Calculated properties

When In2NbVO6 (R-3) is calculated with LDA, the calculated electronic band gap is 0.00 eV.
When a (100) film of MnAlGe (about 10 Å thick, with Fe for the outermost Mn) is calculated with PBE+rVV10L, the calculated electronic band gap is 0.00 eV.
When tetragonal GeO2(100) surface (d_slab = 11.1 Å) is calculated with HSE06, the calculated electronic band gap is 3.86 eV. Measurements on bulk GeO2 (rutile, P42/mnm) find a band gap of 4.68 eV.
When an atomically thin sheet of BiSbSe3 (R3m) (2 ML) is calculated with LDA, the calculated electronic band gap is 0.29 eV.